Computed values

At the LDA level, orthorhombic CoIrGe₂ [Pmn2₁] (uniaxially strained by +2% along [010]) shows a D(E) averaged from about 0.2 eV below to about 0.2 eV above EF of 0.735 states/eV per atom.